DFT results

## SiO2(101) (α-cristobalite, 4.9 surface Cl/nm²), reaction Cl* + RuO4 → RuO4Cl* (bound by one of its O in the place of that Cl), A = 1.63 nm² per cell
r2SCAN+rVV10 results
length of the new Ru-Cl bond in the product: 2.35 Å
length of the new O-Si bond in the product: 1.62 Å